- thermal ALD of Ru on Ru(0001) from RuO4, then SiH4, doses: 10 Pa for 2 s then 100 Pa for 10 s, with 5 s purges: a mean-field microkinetic model on RPBE//rev-vdW-DF2 (worse than guessing on published processes) (remark: this model missed its lab check; no growth of Ru, with solid SiO2 favoured; that may be false, as this functional puts deposition too far uphill) net number of Ru atoms deposited per unit area per cycle at 100 °C 0.00 atoms/nm², net number of Ru atoms deposited per unit area per cycle at 200 °C 0.00 atoms/nm², net number of Ru atoms deposited per unit area per cycle at 300 °C -0.0054 atoms/nm²